DFT results

Zn0.625Mg0.375TiO3 (R-3), random substitutional alloy
functional: HSE06
calculated electronic band gap Eg with SOC included: 4.87 eV
calculated direct band gap: 4.93 eV
calculated band gap bowing parameter: 0.49 eV

MoSe1.857O0.143 (R3m), random alloy
functional: HSE06
calculated electronic band gap Eg with SOC included: 1.45 eV
calculated direct band gap: 1.94 eV
calculated band gap bowing parameter: 0.29 eV

PdNiTe2 (Immm)
functional: r2SCAN+rVV10
calculated electronic band gap Eg with SOC included: 0.00 eV

Ga0.633P0.367N (P63mc), random substitutional alloy
functional: HSE06
remark: The cell didn't keep the structure that is given, since its atoms moved up to 2.7 Å from their sites, so its values are those of a distorted form; Its mixing energy is beyond any such alloy's, so the calculation probably failed
calculated electronic band gap Eg with SOC included: 1.32 eV

Zn0.255Cd0.745S (F-43m), random substitutional alloy
functional: HSE06
calculated electronic band gap Eg with SOC included: 2.30 eV
calculated band gap bowing parameter: 0.58 eV

In0.75Ga0.25Se (P-6m2), random substitutional alloy
functional: HSE06
calculated electronic band gap Eg with SOC included: 1.27 eV
calculated band gap bowing parameter: 0.20 eV

Y0.7Sc1.3Si2O7 (C2/m), random substitutional alloy
functional: HSE06
remark: The cell didn't keep the structure that is given, since the atoms of one kind of site moved 0.12 Å together, so its values are those of a distorted form
calculated electronic band gap Eg with SOC included: 6.41 eV
calculated direct band gap: 6.64 eV

Cu2CdSi0.75Ge0.25S4 (Pmn21), random substitutional alloy
functional: HSE06
calculated electronic band gap Eg with SOC included: 2.12 eV
calculated band gap bowing parameter: 0.20 eV

MoS0.486Se1.514 (R3m), random substitutional alloy
functional: HSE06
calculated electronic band gap Eg with SOC included: 1.41 eV
calculated direct band gap: 1.95 eV
calculated band gap bowing parameter: 0.01 eV

PaH2Cl2 (R-3m)
functional: r2SCAN+rVV10
calculated electronic band gap Eg with SOC included: 0.00 eV

Cu2CdSnTe3.6Se0.4 (I-42m), random substitutional alloy
functional: HSE06
calculated electronic band gap Eg with SOC included: 0.50 eV
calculated band gap bowing parameter: 0.36 eV
bowing parameter b (with SOC): 0.29 eV

Mg0.633Zn0.367SiAs2 (I-42d), random substitutional alloy
functional: HSE06
calculated electronic band gap Eg with SOC included: 1.77 eV
calculated band gap bowing parameter: -0.09 eV